DFT results

Formula & Space group & Case & Theory & Remark & Formation energy [eV] \\
\hline
GaAlN2 & P4/mmm & neutral N vacancy (next to 2 Al and 4 Ga), under +0.8% of biaxial strain in the (001) plane, 32-atom cell, from the pure elements & SevenNet-l3i5+D3(BJ) (machine-learned potential) & - & 3.47 \\
rhombohedral KO$_3$Pd$_2$ & R$\bar{3}$m, rhombohedral & $\mathrm{Vac_{O}}^{0}$ defect, pure-element reservoirs, 24-atom supercell & SevenNet-l3i5 (machine-learned potential) & - & 2.12 \\
hexagonal titanium dioxide & P6$_2$22, hexagonal & $\mathrm{O_{i}}^{0}$ defect, O-rich environment, 27 atoms per supercell & DFT (r2SCAN) & doubtful: it includes the strain energy of another functional's geometry & 1.03 \\
Hf2N2ClBr & R3m & neutral Hf vacancy (site 2 of 2), 24-atom cell, from the pure elements & SevenNet-0+D3(BJ) (machine-learned potential) & - & 11.35 \\
triclinic BiSbSeTe$_2$ & P1, triclinic & $\mathrm{Sb_{Bi}}^{0}$ defect (next to 4 Se and 2 Te), pure-element reservoirs, 30-atom supercell & DFT (PBE) & doubtful: it includes the strain energy of another functional's geometry & 0.27 \\
MgZnO2 & P3m1 & neutral H interstitial, under -1.5% of biaxial strain in the (0001) plane, 36-atom cell, from the pure elements & PBE+D3(BJ) & doubtful: it includes the strain energy of another functional's geometry & 1.81 \\
Bi5SbTe9 & Cm & neutral Bi-on-Te antisite (site 3 of 6), 30-atom cell, from the pure elements & PBE+D3 & doubtful: it includes the strain energy of another functional's geometry & 0.65 \\
cubic MoTaV$_4$ & F$\bar{4}$3m, cubic & $\mathrm{Mo_{Ta}}^{0}$ defect, pure-element reservoirs, 24-atom supercell & DFT (PBEsol) & - & 0.53 \\
GeBi2Te4 & - & neutral Bi-on-Te antisite (6-fold site) in a sheet, under +1% of biaxial strain in its plane, 28-atom cell, from the pure elements & PW91 & doubtful: it includes the strain energy of another functional's geometry & 1.40 \\
silver subfluoride (Ag2F) & P-3m1 & neutral Ag vacancy, 27-atom cell, F-rich & DFT (PBE) & - & -0.49 \\
hexagonal SSe$_3$W$_2$ & P$\bar{6}$m2, hexagonal & $\mathrm{Se_{W}}^{0}$ defect (site 1 of 3), pure-element reservoirs, 36-atom supercell & PET-OMAD-S (machine-learned potential) & doubtful: it includes the strain energy of another functional's geometry & 4.41 \\
rhombohedral Al$_3$InO$_6$ & R3, rhombohedral & $\mathrm{Vac_{In}}^{0}$ defect, pure-element reservoirs, 40-atom supercell & WC & doubtful: it includes the strain energy of another functional's geometry & 7.88 \\